Simulation summary

With r²SCAN+rVV10, we obtain for the etch step (*Si)2(*SiI)SiI + Br(g) → (*Si)2SiIBr + *SiI• (Br• breaking the Si-Si dimer bond) on Si(100)-(2×1), with one I on each dimer atom (1.18 nm² cell) (remark: a ligand bridges two atoms, which the equation doesn't show; includes the strain of a crowded layer) a d(Si–Br) of the new bond in the product of 2.33 Å.